symmetric Σ7 (321)[-111] tilt grain boundary in RuAl (CsCl structure) decorated with W on Ru sites, 1.0 solute atoms per nm² by PBEsol (remark: not checked against measurements) => segregation energy from the same sort of site in bulk RuAl (negative if bound) (most stable site) -0.62 eV